At the WC level, a neutral vacant germanium site (site 6 of 6) in ordered Sn0.25Si0.25Ge0.5 (Pm) (24-atom supercell, referenced to the pure elements) (remark: doubtful: it includes the strain energy of another functional's geometry) shows a formation energy E_f of 1.28 eV.

According to DFT-PBE, a neutral sodium antisite on the lithium site in ordered Na0.5Li0.5NbO3 (R3) (40-atom supercell, referenced to the pure elements) has a formation energy E_f of 0.36 eV.

At the DFT (LDA) level, a neutral carbon interstitial defect in ZnAg3 (P6_3/mmc) (24-atom host supercell, Zn-rich regime) (remark: doubtful) shows a formation energy E_f of 3.49 eV.

At the DFT-PBEsol level, a neutral native barium interstitial in benitoite-type BaTiSi3O9 (28-atom supercell, referenced to the pure elements) (remark: doubtful) shows a formation energy E_f of 0.51 eV.

At the DFT-PBEsol level, a neutral vacant phosphorus site (site 1 of 5) in ordered In0.4Ga0.2Al0.4P (Cm) (30-atom supercell, referenced to the pure elements) shows a formation energy E_f of 2.36 eV.

According to DFT-PBE, a neutral vacant silicon site in CsCl-type SiRu (32-atom host supercell, Ru-rich regime) (remark: doubtful: it includes the strain energy of another functional's geometry) has a formation energy E_f of -0.22 eV.

According to DFT-PBEsol, a neutral vacant copper site (5-fold site) in SrCu2Sb2 (P4/nmm) (30-atom supercell, referenced to the pure elements) has a formation energy E_f of 0.26 eV.

At the MACE-MPA-0 (machine-learned potential) level, a neutral vacant gallium site in Hf6FeGa2 (P-62m) (27-atom supercell, referenced to the pure elements) shows a formation energy E_f of 2.73 eV.